Q: What does r²SCAN with HSE06 band edges give for a Si atom occupying a Ga lattice site (SiGa) in Ga3AlP4 (P-43m, No. 215) (an ordered alloy, with the pure elements as reservoirs) (remark: not checked against measurements)?
A: The defect formation energy E^f for a mid-gap Fermi level is 0.86 eV and the equilibrium charge state for a mid-gap Fermi level is 1 e.

Q: What does r²SCAN+rVV10 with HSE06 band edges give for Gd on As's site in α-As2Te3 (C2/m) (on the 4i site with 3 Te neighbours at a mean 2.67 Å, with the pure elements as reservoirs) (remark: a lower state may be missing; the guest's 4f shell is frozen; not checked against measurements)?
A: The defect formation energy E^f for a mid-gap Fermi level is -3.63 eV and the equilibrium charge state for a mid-gap Fermi level is 0.00 e.

Q: What does r²SCAN with HSE06 band edges give for a Sc atom occupying a Mg lattice site (ScMg) in MgZn3Se4 (P-43m, No. 215) (an ordered alloy, with the pure elements as reservoirs) (remark: not checked against measurements)?
A: The defect formation energy E^f for a mid-gap Fermi level is -0.71 eV and the equilibrium charge state for a mid-gap Fermi level is 1 e.

Q: What does rev-vdW-DF2 with HSE06 band edges give for an O atom occupying a P lattice site (OP) in InAl3P4 (P-43m, No. 215) (an ordered alloy, with the pure elements as reservoirs) (remark: not checked against measurements)?
A: The defect formation energy E^f for a mid-gap Fermi level is -1.70 eV and the equilibrium charge state for a mid-gap Fermi level is 1 e.

Q: What does rev-vdW-DF2 with HSE06 band edges give for Bi on Al's site in rhombohedral AlF3 (with the pure elements as reservoirs) (remark: not checked against measurements)?
A: The defect formation energy E^f for a mid-gap Fermi level is 6.68 eV and the equilibrium charge state for a mid-gap Fermi level is 0.00 e.

Task: estimate the HSE06 result for a F atom occupying a Se lattice site (FSe) in rhombohedral Bi2Se3 (R-3m, No. 166) (on the 6c site with 3 Bi neighbours at a mean 2.85 Å, with the pure elements as reservoirs) (remark: not checked against measurements).
Answer: defect formation energy E^f for a mid-gap Fermi level -2.28 eV, equilibrium charge state for a mid-gap Fermi level 1 e and formation energy at the VBM for charge state +1 -2.70 eV

Q: What does rev-vdW-DF2 with HSE06 band edges give for a Hf atom occupying a Ga lattice site (HfGa) in luzonite Ga3AlAs4 (P-43m, No. 215) (an ordered alloy, with the pure elements as reservoirs) (remark: not checked against measurements)?
A: The defect formation energy E^f for a mid-gap Fermi level is 0.86 eV and the equilibrium charge state for a mid-gap Fermi level is 1 e.

Task: estimate the r²SCAN with HSE06 band edges result for a Rh atom occupying a Ti lattice site (RhTi) in tausonite (SrTiO3) (with the pure elements as reservoirs) (remark: not checked against measurements).
Answer: defect formation energy E^f for a mid-gap Fermi level 7.71 eV and equilibrium charge state for a mid-gap Fermi level -1 e